The (0001) surface of alpha-quartz GeO2 [P3221] (5.7 Å film) was studied in HSE06@PBE, where its valence band maximum below the vacuum level equals 9.47 eV. Within TPSS, a nanosheet of Si₃H (H → Br in the outermost H layer) is found to have a valence band maximum below the vacuum level of 5.18 eV. As measured, InSb (F-43m) has an ionisation energy of 4.9 eV. The (112̄0) surface of wurtzite InSb [P6₃mc] (film thickness 6.9 Å) was studied in WC, where its valence band maximum below the vacuum level equals 4.86 eV. A sheet of GeCrTe3 was studied in PBEsol, where its valence band maximum below the vacuum level equals 4.89 eV. Within r2SCAN, the (110) surface of ordered In₀.₅Ga₀.₅P [Pmn2₁] (film thickness 3.6 Å) is found to have a valence band maximum below the vacuum level of 4.85 eV. A sheet of WMoSe2Te2 [Pm] (3 layers) was studied in LDA (remark: doubtful), where its valence band maximum below the vacuum level equals 5.12 eV. A nanosheet of ordered GaTe₀.₅Se₀.₅ [P3̄m1] (2-layer slab) was studied in PBEsol+D3, where its valence band maximum below the vacuum level equals 5.33 eV. The (100) surface of Ge₂Si [I4̄m2] (slab thickness 4.0 Å, H-passivated) was studied in vdW-DF2, where its valence band maximum below the vacuum level equals 5.27 eV.